Computed values

revPBE run on InGaScAlO6 in Cm, #8 finished: formation energy referenced to the Cm phases of InGaAl2O6 and InGaSc2O6 = -39.68 meV/atom